DFT results

Cs$_2$RbOCl (P4/mbm) | r2SCAN | reflectance at 589 nm: 8.085 % | refractive index at 589 nm: 1.793 | extinction coefficient at 589 nm: 0.050 | refractive index at 193 nm: 1.922 | extinction coefficient at 193 nm: 0.466
GaPTe2 (R-3m) | r2SCAN | reflectance at 589 nm: 80.54 % | refractive index at 589 nm: 2.333 | extinction coefficient at 589 nm: 6.071 | refractive index at 193 nm: 1.566 | extinction coefficient at 193 nm: 1.764
PbBiO2I (I4mm) | HSE06+BSE | reflectance at 589 nm: 24.86 % | refractive index at 589 nm: 2.989
NaCuAl2O4 (R-3m), 1 + 1 superlattice | r2SCAN | reflectance at 589 nm: 10.48 % | refractive index at 589 nm: 1.958 | extinction coefficient at 589 nm: 0.006 | refractive index at 193 nm: 1.781 | extinction coefficient at 193 nm: 0.382 | onset of strong absorption (10 per μm): 3.463 eV